We ran PET-OMat-S (machine-learned potential) on the (010) surface of Ga3BNAs3 [Cm] (5.5 Å film) and found that its surface energy is 0.33 J/m^2. We ran PBEsol on the Ag2 I4 Te1 (1 0 0) surface [#87] (12.0 Å slab) and found that its surface energy is 0.22 J/m^2. When the Al3 Co1 Cu2 Hf2 Zr1 (1 1 0) surface [#38] (5.6 Å slab) is calculated with MACE-MPA-0 (machine-learned potential), the surface energy is 2.01 J/m^2. When the Mo2 Nb1 (0 0 1) surface [#139] (9.5 Å slab) is calculated with HSE06 (remark: doubtful: it includes the strain energy of another functional's geometry), the surface energy is 4.24 J/m^2. We ran PET-OMAD-S (machine-learned potential) on the (101) surface of Zr2Ta2Rh [I4/mmm] (6.5 Å film) and found that its surface energy is 2.10 J/m^2. When the Pt4 Rh1 (10-11) surface [#166] (4.8 Å slab) is calculated with HSE06 (remark: doubtful: it includes the strain energy of another functional's geometry), the surface energy is 1.96 J/m^2. When the Ca1 Ge1 O6 Se1 (11-20) surface [#149] (9.8 Å slab) is calculated with PBEsol, the surface energy is 1.03 J/m^2. When the As1 Ga1 (1 0 0) surface [#136] (13.8 Å slab) is calculated with Tersoff (force field), the surface energy is 0.65 J/m^2. In experiments on As1 Ga1 (F-43m), the surface energy is 0.76 J/m² (single crystal, (110) face, double cantilever beam). We ran r2SCAN on the Ag1 Al2 Cu1 S4 (1 0 0) surface [#121] (8.0 Å slab) and found that its surface energy is 1.25 J/m^2. We ran r2SCAN+SOC on the Cl6 Cs1 V1 (1 1 0) surface [#216] (14.2 Å slab) (remark: doubtful: it includes the strain energy of another functional's geometry) and found that its surface energy is 0.05 J/m^2. We ran HSE06 on the Ga1 Nb1 (1 0 1) surface [#141] (10.7 Å slab) (remark: doubtful: it includes the strain energy of another functional's geometry) and found that its surface energy is 2.49 J/m^2. We ran PET-MAD-S 1.6 (machine-learned potential) on the As1 F6 K1 (11-20) surface [#166] (3.7 Å slab) and found that its surface energy is 0.14 J/m^2. When the Ga1 Hg1 Sb1 Te1 (11-20) surface [#160] (11.1 Å slab) is calculated with LDA (remark: doubtful: it includes the strain energy of another functional's geometry), the surface energy is 0.40 J/m^2. When the Co8 V1 (1 1 0) surface [#139] (20.9 Å slab) is calculated with MEAM (force field), the surface energy is 2.20 J/m^2. When the Ge1 Pd1 Y2 (1 1 0) surface [#11] (10.0 Å slab) is calculated with HSE06 (remark: doubtful: it includes the strain energy of another functional's geometry), the surface energy is 1.59 J/m^2. When the Hf1 Mg2 O4 (1 0 0) surface [#12] (10.6 Å slab) is calculated with PBEsol, the surface energy is 0.75 J/m^2. When the B1 Co5 Si2 (1 0 1) surface [#140] (5.8 Å slab) is calculated with r2SCAN, the surface energy is 2.15 J/m^2. We ran r2SCAN+SOC on the (110) surface of IrRhIn2 [Fm-3m] (9.1 Å film) and found that its surface energy is 1.21 J/m^2. When the (11-20) surface of SrIrNiZn [R3m] (4.2 Å film) is calculated with SevenNet-0 (machine-learned potential), the surface energy is 1.30 J/m^2. We ran HSE06 on the (100) surface of ScZr2Co [Pnma] (6.2 Å film) (remark: doubtful: it includes the strain energy of another functional's geometry) and found that its surface energy is 1.81 J/m^2. We ran PBEsol on the Bi1 Fr1 Pb1 (0 1 0) surface [#44] (10.8 Å slab) and found that its surface energy is 0.20 J/m^2. When the O4 Ti1 V1 (0 0 1) surface [#11] (17.9 Å slab) is calculated with HISS (remark: doubtful: it includes the strain energy of another functional's geometry), the surface energy is 0.90 J/m^2. We ran SG4 on the ordered Sb2Se0.5Te2.5 (0 1 0) surface [#44] (12.3 Å slab) (remark: doubtful: it includes the strain energy of another functional's geometry) and found that its surface energy is 0.09 J/m^2. We ran LDA on the (10-10) surface of Ti2GaC MAX phase [P63/mmc] (5.3 Å film) (remark: doubtful: it includes the strain energy of another functional's geometry) and found that its surface energy is 2.84 J/m^2. We ran r2SCAN on the (100) surface of CuIn2PSe2 [I-4m2] (10.3 Å film) and found that its surface energy is 0.58 J/m^2. We ran r2SCAN+D3(BJ)-ATM on the (010) surface of ScZrZn2 [Cmcm] (4.7 Å film) and found that its surface energy is 1.66 J/m^2. When the Cu1 Pd2 Pt1 (0 0 1) surface [#63] (7.6 Å slab) is calculated with HSE06 (remark: doubtful: it includes the strain energy of another functional's geometry), the surface energy is 1.58 J/m^2. When the Li1 O3 (1 0 0) surface [#44] (8.2 Å slab) is calculated with r2SCAN, the surface energy is 0.38 J/m^2. When the Ag4 Cu3 (0 0 1) surface [#12] (15.1 Å slab) is calculated with r2SCAN+D4, the surface energy is 1.31 J/m^2. We ran HSE06 on the Al7 In6 (10-11) surface [#166] (9.5 Å slab) (remark: doubtful: it includes the strain energy of another functional's geometry) and found that its surface energy is 0.58 J/m^2. When the (100) surface of CoTe2 [C2/m] (9.6 Å film) is calculated with PBEsol, the surface energy is 0.59 J/m^2. When the Ag1 Zr4 (1 0 1) surface [#87] (7.1 Å slab) is calculated with BEEF-vdW (remark: doubtful: it includes the strain energy of another functional's geometry), the surface energy is 1.86 J/m^2.